Formula; System; Functional; Remark; ΔBE_initial(O 1s) vs. substrate peak [eV]
amorphous SiO2 with a surface OH density of 4.1 nm⁻²; "O atom (in a molecule with no bond to the surface; bonded to C; accepting 2 H bonds from O) of intact adsorbed MeCHO, adsorbed at an areal density of 0.69/nm²"; r2SCAN ΔSCF on r2SCAN+rVV10 geometries; "its lab check passed, but had no case like this; one small patch, and a learned potential made the glass; the surface is metastable, as it has a lower form; at best metastable, as a reacted form is lower"; 0.79
hydroxylated α-Al2O3(0001), with 15.3 bridging OH per nm²; "O atom (in F4HMoO; bonded to H and Mo; accepting 2 H bonds from O) of the adsorbed product of the step O-MoF5* + H2O → O-MoF4(OH)* + HF (earlier: MoF6 binds at O-H and loses F as HF), coverage 0.73 per nm²"; r2SCAN ΔSCF on r2SCAN+rVV10 geometries; "its lab check passed, but had no case like this; the product may have lower forms"; 2.61